DFT results

PBE0-D3(BJ)//ωB97X-D3(BJ) predicts that gaseous IrO(C2H4)Cp has a ΔE(singlet → triplet) of 2.8 kJ/mol. r2SCAN-D4//PBE0-D3(BJ) gives gaseous CI2 (remark: the program warned about an electronic state) an energy of the triplet above the singlet of 19.6 kJ/mol. PBE0-D3(BJ)//ωB97X-D3(BJ) gives gaseous WH2(HCOO)Cp a ΔE(singlet → triplet) of 19.7 kJ/mol. ωB97M(2)//PBE0-D3(BJ) gives gaseous CoCp(CO)(SMe2) (remark: a ground state's spin is unsure) an energy of the triplet above the singlet of 173.4 kJ/mol. ωB97M(2)//PBE0-D3(BJ) gives gaseous Zr(NMe2)2 (remark: a ground state's spin is unsure) an energy of the triplet above the singlet of 5.2 kJ/mol. ωB97M-V//PBE0-D3(BJ) gives gaseous PdBr2 (remark: a ground state's spin is unsure) an energy of the triplet above the singlet of 15.7 kJ/mol. ωB97M(2)//PBE0-D3(BJ) predicts that gaseous YCl has an energy of the triplet above the singlet of 70.3 kJ/mol.